DFT (LDA) predicts that BaSr₂Mg₂As₄ [C2/m, monoclinic] (remark: doubtful: it includes the strain energy of another functional's geometry) has a mixing energy relative to Ba₃Mg₂As₄ and Sr₃Mg₂As₄ in the C2/m structure of 20.95 meV/atom.